DFT results

crystal	system	method	remark	binding energy to the surface (negative if bound) [eV]
PCl3 adsorbed on the α-cristobalite SiO2 (101) surface with 2.4 OSiMe3 nm⁻² and 2.4 OH nm⁻²	molecularly adsorbed at 0.61 per nm²	RPBE-D3//r2SCAN+rVV10	not checked against measurements; distant slab atoms move, so it may depend on the cell's size; one of several forms of this termination	-0.34